| compound | space group | system | functional | remark | result |
|---|---|---|---|---|---|
| m-HfO2 | - | V_{Hf} | PBE0 | the host may rearrange around v_Hf(0); the host may rearrange around v_Hf(-1) | (0/−) level relative to the valence band maximum 2.36 eV |
| α-Bi2O3 | P21/c, No. 14 | Pb_{Bi}, 4e (0.02, 0.18, 0.36) | r2SCAN with HSE06 band edges | - | (+/−) level relative to the valence band maximum 0.88 eV; (+/−) level's depth below the conduction band minimum 2.49 eV |
| CuInHfS4 | Imma | In on Cu's site | r2SCAN with HSE06 band edges | further charges may be stable | (2+/+) level relative to the valence band maximum 1.26 eV; (2+/+) level's depth below the conduction band minimum 0.04 eV; (+/0) level relative to the valence band maximum 1.29 eV; (+/0) level's depth below the conduction band minimum 0.01 eV |
| HfOS | P213 | Nb on Hf's site | HSE06 hybrid DFT | - | (+/0) level relative to the valence band maximum 2.02 eV; (+/0) level's depth below the conduction band minimum 1.99 eV; (0/−) level relative to the valence band maximum 2.58 eV; (0/−) level's depth below the conduction band minimum 1.43 eV |